Calculated properties

## amorphous In-Ga-Zn-O (In:Ga:Zn = 3:1:1), O atom (of a hydroxyl; neighbours In at 2.23 Å (which has 6 O), In at 2.24 Å (6 O), Zn at 2.34 Å (6 O); H at 0.974 Å; 0.97 Å from the defect) at interstitial H (charge +1; as a hydroxyl; nearest metals In at 2.4 Å, Zn at 2.5 Å, Zn at 2.6 Å, In at 2.6 Å and In at 2.6 Å), broadened by 1 eV, energy scale aligned to the experimental peak of ZnO
r2SCAN with half a core hole results
remark: not checked against measurements; a learned potential made the glass
peak cross-section of the O K-edge absorption (1st of 2 peaks): 1.00 Mb
peak cross-section of the O K-edge absorption (2nd of 2 peaks): 1.44 Mb

## t-phase Hf0.5Zr0.5O2 (P42/nmc) anion-doped with Se on 1.56% of the anion sublattice, zero stress, one Hf16Zr16O63Se special quasirandom structure (SQS)
r2SCAN+rVV10 results
remark: the tetragonal cell is distorted, and is tetragonal only on average
effective coordination number of Se: 3.9
mean bond length of Se: 2.572 Å

## amorphous In-Ga-Zn-O (In:Ga:Zn = 1:2:1), O atom (bonded to 1 In and 2 Ga at 1.80 to 2.35 Å), quenched structure 5, no defects
r2SCAN results
remark: such values missed their lab check; a learned potential made the glass
quadrupole coupling C_Q of ¹⁷O: 5.78 MHz
field-gradient asymmetry η: 0.37

## a-SiO2 surface at a free OH coverage of 1.4 per nm², one impact of a neutral 5 eV F atom, incident along the normal, aimed at a point 0.1 Å from the highest Si atom, on a line that passes 1.28 Å from O at the top and 1.96 Å from H 0.1 Å above the top, slab at 0 K, depths below the host's highest atom, negative above it
r2SCAN molecular dynamics results
remark: the total energy wasn't well conserved; one trajectory, not a mean; a learned potential made the glass
kinetic energy of the slab (at 85 fs): 2.71 eV
kinetic energy of the slab (at 125.5 fs): 2.50 eV
kinetic energy of the slab (at 184.7 fs): 2.74 eV
kinetic energy of the slab (at 263.8 fs): 3.11 eV
kinetic energy of the slab (at 304.3 fs): 2.56 eV
kinetic energy of the slab (at 385.3 fs): 2.11 eV

## reaction of adsorbed MoF6 with adsorbed BH2 to form adsorbed MoF5 and BH2F on Mo(111)
harmonic transition-state theory on r2SCAN+rVV10//rev-vdW-DF2 results
remark: the same calculation in rev-vdW-DF2 missed its lab check on barriers; the path may rise further; only an estimate, as no saddle converged
log10 of the forward rate constant in s⁻¹ (200 °C, per site at unit coverages): 11.8
log10 of the forward rate constant in s⁻¹ (300 °C, per site at unit coverages): 11.7
log10 of the forward rate constant in s⁻¹ (400 °C, per site at unit coverages): 11.7
log10 of the backward rate constant in s⁻¹ (300 °C, per site at unit coverages): -1.1

## product complex of the gas-phase oxygen transfer Rh(MeCp) + N2O → RhO(MeCp) + N2, triplet spin state
PW6B95-D3(BJ)//ωB97X-D3(BJ) results
remark: not checked against measurements
enthalpy at 298 K relative to the separated reactants: -232.5 kJ/mol

## near-interface Hf_Al in an a-HfO2/a-Al2O3 stack, site in the amorphous Al2O3 film, 2.1 Å off interface 1, CN = 5 (O)
HISS results
remark: one site in one model; the glass itself may hold the carrier; the same calculation in HSE06 missed its lab check
transition level above valence band of amorphous HfO2 (+1/0): 6.06 eV

## bare W(110), one impact of a neutral 50 eV Ar atom, incident along the normal, on a line that passes 1.57 Å from W at the top and 1.69 Å from W at the top, slab at 0 K
PBEsol molecular dynamics results
remark: not checked against measurements; one trajectory, not a mean
greatest depth of the Ar (below the host's highest atom, negative above it): 0.81 Å
greatest recoil energy of any of the slab's atoms: 15.38 eV

## α-AlF3(01-12) (CN = 5 site), ligand transfer F* + SiHCl(CH3)2 → H* + SiFCl(CH3)2, which hands H to a top Al atom (originally bonded to 5 F), simulation cell with a 1.92 nm² cross-section parallel to the surface
r2SCAN+rVV10 results
zero-point correction to the activation barrier (from the adsorbed state): -0.02 eV
zero-point correction to the transition-state energy (relative to the separated reactants): 0.02 eV
zero-point correction to the adsorption energy before reaction: 0.05 eV
zero-point correction to the reaction energy (from the separated reactants to the separated products): -0.01 eV

## breaking of the Si-C bond of SiF3-CH=CH2 by the OH⁻ anion in aqueous solution (cluster model of an as-deposited or plasma-exposed low-k film), 3 additional explicit water molecules, 1 M etchant, associative mechanism
ωB97M-V/SMD//B3LYP-D4 results
remark: this method missed its lab check; no saddle was found, so a constrained structure stands in for it
electronic energy of the first transition state relative to the separated reactants (Si-O forms and H transfer): -21.8 kJ/mol

## 3C-SiC, molybdenum incorporated on the silicon sublattice (Mo_Si), 3C polytype, charge 0, spin 1, about Td symmetry, nucleus: C with 4 Si at 1.89 Å, 3.62 Å from the atom with the most spin, mean of 12 alike
HSE06 results
isotropic ¹³C hyperfine coupling a: -0.19 MHz
axial ¹³C hyperfine coupling b (A∥ = a + 2b): 0.38 MHz
net spin on the atom (in its Voronoi cell): 0.001 electrons

## pristine (111) facet of Ir, ordered monolayer of the carboxylic acid C8H8O2 (R-COOH → RCOO* + ½ H2, R = benzyl), surface density 5.24 molecules per nm², 2 in each cell
optB88-vdW on rev-vdW-DF2 geometries results
remark: this kind of calculation missed its lab check; such changes were mostly too negative; noisy by about 0.05 eV
change in work function on coating: -2.05 eV